Simulation summary

We ran r2SCAN+rVV10 on the ligand transfer F* + B(OCH3)3 → OCH3* + BF(OCH3)2, which hands OCH3 to a top La atom (originally bonded to 9 F) on LaF3(0001) surface (in-plane supercell area: 1.33 nm2) (remark: other bonds change too) and found that its zero-point energy correction to the reaction energy, from separated reactants to separated products is -0.03 eV.
We ran optB88-vdW on rev-vdW-DF2 geometries on an ordered monolayer of the thiol C18H38S (R-SH → RS* + H*, R = octadecyl, H* on a surface anion) on bare (0001)-oriented α-Al2O3 substrate (surface density 2.56 molecules per nm², 1 in each cell) (remark: not checked against measurements) and found that its monolayer formation energy per molecule from the uncoated substrate and the vapor (negative values favorable) is -3.52 eV.
We ran r²SCAN on Pt2Si [I4/mmm, no. 139] (fully relaxed (011)[11-1] shear deformation) (remark: not checked against measurements; the crystal gives way abruptly) and found that its engineering shear strain γ at the ideal shear strength is 5.2 %.
When a Cl atom (in Cl3Mo; bonded to Mo, and to 2 Cu of the surface) of the adsorbed product of the step MoCl4* → MoCl3* + Cl* (earlier: MoCl5 dissociates at its bond to Cl) on uncovered (111) face of copper (coverage = 1.14/nm2) is calculated with r2SCAN on r2SCAN+rVV10 geometries (remark: the product may have lower forms), the ground-state q_Bader(Cl) is -0.56 e, the final-state Bader charge of Cl, including the core-hole charge is -0.04 e and the change in adsorbate Bader electron population from the ground state to the core-hole state (overestimates electron transfer) is 0.70.
When the etch step *PH2 + *PH → *P + PH3(g) (PH3 forming from PH2 and a neighbouring PH; once the site has reacted with 3 HBr) on (110) face of GaP with no preadsorbed species (lateral cell size: 1.25 nm²) is calculated with rev-vdW-DF2//r2SCAN+rVV10 (remark: not checked against measurements; the initial surface may have a lower form; the product's form varies between like surfaces), the reverse activation barrier with respect to the adsorbed final state is 0.80 eV.
When the gas-phase ligand exchange Ni(acac)2 + SiH(CH3)3 → NiH(acac) + Si(CH3)3(OC(CH3)(CHC(CH3)(O))) (acac: acetylacetonate) is calculated with ωB97X-D3(BJ) (remark: a ground state's spin is unsure), the standard entropy of activation at 298 K (p° = 1 bar) on the triplet surface with respect to infinitely separated reactants is -195.7 J/(mol K) and the ΔZPE‡ relative to separated reactants (triplet path) is 3.6 kJ mol⁻¹.
We ran optB88-vdW//rev-vdW-DF2 on the step RuCl2(CO)3* + Al* → RuCl(CO)3* + AlCl* on Ru(0001) with a preadsorbed Al coverage of 13.2 nm⁻² (periodic surface cell of 1.59 square nanometres) (remark: the same calculation in rev-vdW-DF2 missed its lab check on clean surfaces' barriers; an adsorbed state may be short-lived; it may split as it lands; the surface itself rearranges; the search may have missed a lower arrangement of the layer; only an estimate, as no saddle converged) and found that its activation energy E_a (reference: reactants adsorbed separately) is 0.25 eV.
We ran LC-ωPBE-D3(BJ)/SMD//B3LYP-D4 on the reaction NH2OH + SiH3(GeH3) → GeH2(ONH2)(SiH3) + H2 in aqueous solution (1 molar in pure water, molecules treated as undissociated, explicit solvent omitted) (remark: checked against only a few measurements) and found that its ΔG at 25 °C is 18.9 kJ mol⁻¹.
We ran ωB97M-V/C-PCM//B3LYP-D4 on the reaction of HF and H3O⁺ with Ge(GeH3)3-GeH3 in water breaking the Ge-Ge bond (cluster model of Ge) (3 more H2O in the explicit shell, preassociated etchant at 1 mol/L, dissociative (bond breaks first)) (remark: this method missed its lab check) and found that its relative Gibbs energy of the pre-reactive complex (25 °C, separated reactants as zero) is 62.3 kJ mol⁻¹, its Gibbs energy of the first transition state relative to the separated reactants (Ge-Ge breaks and 2 H transfers, 25 °C) is 206.0 kJ/mol, its intermediate-state free energy ΔG measured from the separate reactants at 25 °C (bond ruptured, nothing bound in its place) is 165.1 kJ mol⁻¹, its relative free energy ΔG of transition state 2 (Ge–F bond making accompanied by 2 H transfers) at 25 °C with the separated reactants taken as zero is 157.4 kJ mol⁻¹ and its ΔG_PC relative to isolated reactants (T = 25 °C) is 56.4 kJ mol⁻¹.
We ran r2SCAN on r2SCAN+rVV10 geometries on reacted MoO2Cl2 (split into ClMoO2 (on Ga and O) and Cl (on Ga)) on beta-Ga2O3 (010) (clean surface) (coverage = 0.73/nm2) (remark: the surface is metastable, as it has a lower form; other products may be lower) and found that its ΔE_vac (adsorbate-covered minus adsorbate-free surface) is 0.32 eV.
We ran HSE06 on near-interface O interstitial in the o-HfO2(100)/a-SiO2 stack (5.6 Å into the orthorhombic HfO2 from interface 2, bonded to 3 Hf + 1 O at charge 0, bonded to 3 Hf at charge -2) (remark: one site in one model) and found that its integrated spin density in charge state 0 is 0.00 μB, its nearest-neighbor distance of the O atom, to O, charge state 0 is 1.419 Å and its intrinsic atomic orbital charge, O atom, q = 0 is -0.39 e.
When an O atom (bonded to 2 In, 1 Ga and 1 Zn; to 2 In, 1 Ga and 2 Zn without the defect; 3.39 Å from the defect) at interstitial H (charge -1; as a hydroxyl; nearest metals Zn at 2.4 Å, Zn at 2.5 Å, Ga at 2.5 Å, In at 2.8 Å and Ga at 3.0 Å) in amorphous mixed oxide of indium, gallium and zinc in the atomic proportions 2:1:3 is calculated with HSE06 on r2SCAN geometries (remark: such values missed their lab check; a learned potential made the glass; metals trap two of the electrons, and in HSE06 such forms are almost never as stable as charge +1; includes a lasting rearrangement of the glass), the ¹⁷O quadrupolar coupling constant C_Q is 0.66 MHz.
When SiF3N(CH3)2 adsorbed on Si-terminated ZrSi2(021) (axes c < a < b) is calculated with optB88-vdW//rev-vdW-DF2 (remark: the same calculation in rev-vdW-DF2 missed its lab check on binding energies), the ΔG of adsorption at 200 °C and a pressure of 10 Pa, harmonic adsorbate model is 0.65 eV, the ΔG of adsorption at 300 °C and a pressure of 10 Pa, harmonic adsorbate model is 0.90 eV and the ΔG of adsorption at 400 °C and a pressure of 10 Pa, harmonic adsorbate model is 1.15 eV.
We ran r2SCAN on r2SCAN+rVV10 geometries on the reaction Si-O + H2 → Si-H + H-O of one molecule with one Si-O bond in amorphous Zn2SiO4 network (for one 1.68 Å bond taken as typical, with O (coordinated to 1 Si and 3 Zn, at 87°, 108° and 108° to the bond) displaced from the attacked Si (4-fold coordinated by O)) (remark: the same calculation in r2SCAN+rVV10 missed its lab check on reaction energies; a learned potential made the glass; other bonds change too; the search is unsure in glasses with a metal; reducing the cations instead may be far more favourable) and found that its reaction energy ΔE referenced to the isolated molecule and the bare glass, negative if favorable is 1.30 eV.
When an O atom (bonded to 2 In and 1 Ga; 3.21 Å from the defect) at an O vacancy with one H 2.3 Å away (charge -1; as H on metal; the missing O was bonded to 3 In; the metals nearest to the vacant site are In at 1.5 Å, In at 1.9 Å, In at 2.3 Å, In at 3.1 Å and In at 3.5 Å) in amorphous mixed oxide of indium, gallium and zinc in the atomic proportions 10:1:1 is calculated with LAK on r2SCAN geometries (remark: such values missed their lab check; a learned potential made the glass; it may ionize in a larger cell; metals trap two of the electrons, and in HSE06 such forms are almost never as stable as charge +1), the ¹⁷O quadrupolar coupling constant C_Q is 4.11 MHz.
We ran r2SCAN on HSE06 geometries on Lu on Hf's site in monoclinic HfO2 [P21/c] (charge +1, spin 1, about C1 symmetry, nucleus: O with 3 Hf at 2.05 to 2.15 Å, 2.66 Å from the atom with the most spin) (remark: a lower, rearranged state exists; in a test radical the isotropic part was over 25% off the all-electron value) and found that its isotropic part of the ¹⁷O hyperfine tensor is -6.32 MHz and its anisotropic part b of the ¹⁷O hyperfine interaction (A∥ = a_iso + 2b) is -5.98 MHz.